{"formula": "B₆N₅P", "sg": "Cm", "case": "(010) in-plane biaxial strain of -1%", "xc": "MACE-MPA-0 (machine-learned potential)", "total energy per atom referenced to zero strain [meV per atom]": 2.896, "average in-plane stress (tensile positive) [GPa]": -6.749}
{"formula": "NbO₆Pb₂Sc", "sg": "Pmm2", "case": "[010], [001] shear strain component = +4.5%", "xc": "SevenNet-0 (machine-learned potential)", "remark": "doubtful: the cells may differ in a second way, such as a distortion that only some of them made, so their differences needn't come from the stated change", "total energy per atom referenced to zero strain [meV per atom]": 3.653, "τ_shear [GPa]": 1.823}
{"formula": "ordered Sr₀.₅Ca₀.₅F₂", "sg": "R3̄m", "case": "(0001) in-plane biaxial strain of +1.5%", "xc": "PET-OMAD-S (machine-learned potential)", "total energy per atom referenced to zero strain [meV per atom]": 2.475, "average in-plane stress (tensile positive) [GPa]": 1.761}
{"formula": "CoFe₉Pd₂", "sg": "P4/mmm", "case": "(001) in-plane biaxial strain of +1.5%", "xc": "EAM (force field)", "total energy per atom referenced to zero strain [meV per atom]": 2.969, "average in-plane stress (tensile positive) [GPa]": 2.648}
{"formula": "ordered MoS₁.₅Se₀.₅", "sg": "P3m1", "case": "[11̄00] axis strained uniaxially by +3%", "xc": "rSCAN", "remark": "doubtful: it includes the strain energy of another functional's geometry", "total energy per atom referenced to zero strain [meV per atom]": 2.553}
{"formula": "AlO₄ScZn", "sg": "R3m", "case": "+2% biaxial strain parallel to (0001), zero out-of-plane strain", "xc": "GGA-PBEsol", "total energy per atom referenced to zero strain [meV per atom]": 10.71, "average in-plane stress (tensile positive) [GPa]": 7.638}
{"formula": "PbFCl-type BrFSr", "case": "[110] axis strained by -3%, remaining dimensions unchanged", "xc": "r²SCAN", "total energy per atom referenced to zero strain [meV per atom]": 6.391, "σ_uniaxial (tensile > 0) [GPa]": -2.951}
{"formula": "GeHfO₈Ti₂", "sg": "P2", "case": "(001) in-plane biaxial strain of -1.2%", "xc": "CHGNet 0.3.0+D3(BJ) (machine-learned potential)", "total energy per atom referenced to zero strain [meV per atom]": 2.864, "average in-plane stress (tensile positive) [GPa]": -3.009}
{"formula": "Al₇Ni", "sg": "P6̄m2", "case": "+2.25% biaxial strain parallel to (0001), zero out-of-plane strain", "xc": "PET-OMat-S (machine-learned potential)", "total energy per atom referenced to zero strain [meV per atom]": 8.818, "average in-plane stress (tensile positive) [GPa]": 3.687}
{"formula": "AlGa₂N₄Y", "sg": "Pm", "case": "(001) in-plane biaxial strain of -1.6%", "xc": "PET-OMAD-S (machine-learned potential)", "total energy per atom referenced to zero strain [meV per atom]": 5.619, "average in-plane stress (tensile positive) [GPa]": -4.213}
{"formula": "SiO2", "sg": "I-4", "case": "+1.5% biaxial strain in the (110) plane, other dimensions held", "xc": "non-SCC DFTB (tight binding)", "remark": "doubtful", "total energy per atom referenced to zero strain [meV per atom]": 1.444, "average in-plane stress (tensile positive) [GPa]": 1.038}
{"formula": "Cl₃Y", "case": "2D sheet, biaxial strain ε_∥ = +1.5%", "xc": "GGA-PBE", "total energy per atom referenced to zero strain [meV per atom]": 1.338, "mean normal membrane stress (tension positive) [N/m]": 0.373}